Computed values

crystal & space group & theory & result \\
\hline
BaAgAsSe3 & C2/m & r²SCAN+rVV10 shifted to the HSE06 gap & refractive index extrapolated to infinite wavelength 2.78; electronic contribution to the dielectric constant 7.73; index of refraction at 589 nm 3.25; double refraction at long wavelengths 0.286; birefringence value (Δn) at λ = 589 nm 0.414; photon energy at which the direct absorption coefficient reaches 1 μm⁻¹ 1.85 eV \\
CsCr3S5 & C2/m & r²SCAN shifted to the HSE06 gap & refractive index extrapolated to infinite wavelength 2.78; electronic contribution to the dielectric constant 7.72; index of refraction at 589 nm 3.29; double refraction at long wavelengths 0.170; birefringence value (Δn) at λ = 589 nm 0.307; photon energy at which the direct absorption coefficient reaches 1 μm⁻¹ 2.23 eV \\
Tl2NbBr6 & P2_1/c & r²SCAN+rVV10 shifted to the HSE06 gap & refractive index extrapolated to infinite wavelength 2.34; electronic contribution to the dielectric constant 5.47; index of refraction at 589 nm 2.18; double refraction at long wavelengths 0.068; birefringence value (Δn) at λ = 589 nm 0.216; photon energy at which the direct absorption coefficient reaches 1 μm⁻¹ 1.36 eV \\
CuAsO2 & C2 & r²SCAN shifted to the HSE06 gap & refractive index extrapolated to infinite wavelength 2.09; electronic contribution to the dielectric constant 4.38; index of refraction at 589 nm 2.18; double refraction at long wavelengths 0.212; birefringence value (Δn) at λ = 589 nm 0.256; Abbe's number 15 \\
C20H17NO8S2 & P1 & r²SCAN+rVV10 shifted to the HSE06 gap & refractive index extrapolated to infinite wavelength 1.75; electronic contribution to the dielectric constant 3.05; index of refraction at 589 nm 1.79; double refraction at long wavelengths 0.308; birefringence value (Δn) at λ = 589 nm 0.351; Abbe's number 21 \\
CsCrV2O7 & P2/c & r²SCAN+U shifted to the HSE06 gap & refractive index extrapolated to infinite wavelength 2.13; electronic contribution to the dielectric constant 4.52; index of refraction at 589 nm 2.21; double refraction at long wavelengths 0.173; birefringence value (Δn) at λ = 589 nm 0.204; Abbe's number 18 \\
vanadium trifluoride oxide & Pm & r²SCAN+rVV10 shifted to the HSE06 gap & refractive index extrapolated to infinite wavelength 1.85; electronic contribution to the dielectric constant 3.43; index of refraction at 589 nm 1.89; double refraction at long wavelengths 0.174; birefringence value (Δn) at λ = 589 nm 0.183; Abbe's number 28 \\
Cs2Rb2ZnAs2 & R-3m & r²SCAN+rVV10 shifted to the HSE06 gap & refractive index extrapolated to infinite wavelength 2.28; electronic contribution to the dielectric constant 5.22; index of refraction at 589 nm 2.80; double refraction at long wavelengths 0.417; birefringence value (Δn) at λ = 589 nm 0.709; photon energy at which the direct absorption coefficient reaches 1 μm⁻¹ 2.12 eV \\
barium manganese niobate & P-3m1 & r²SCAN+U shifted to the HSE06 gap & refractive index extrapolated to infinite wavelength 2.14; electronic contribution to the dielectric constant 4.56; index of refraction at 589 nm 2.20; double refraction at long wavelengths 0.021; birefringence value (Δn) at λ = 589 nm 0.022; Abbe's number 25 \\
Na2Sr3PuO6 & C2/m & r²SCAN shifted to the HSE06 gap & refractive index extrapolated to infinite wavelength 1.81; electronic contribution to the dielectric constant 3.29; index of refraction at 589 nm 1.84; double refraction at long wavelengths 0.057; birefringence value (Δn) at λ = 589 nm 0.065; Abbe's number 39 \\
Mn2SCl2 & P-3m1 & r²SCAN+rVV10 shifted to the HSE06 gap & refractive index extrapolated to infinite wavelength 2.09; electronic contribution to the dielectric constant 4.35; index of refraction at 589 nm 2.15; double refraction at long wavelengths 0.064; birefringence value (Δn) at λ = 589 nm 0.077; Abbe's number 24 \\
C4H12CuN10O8 & P21/c & r²SCAN+rVV10 shifted to the HSE06 gap & refractive index extrapolated to infinite wavelength 1.84; electronic contribution to the dielectric constant 3.40; index of refraction at 589 nm 1.93; double refraction at long wavelengths 0.340; birefringence value (Δn) at λ = 589 nm 0.434; Abbe's number 11 \\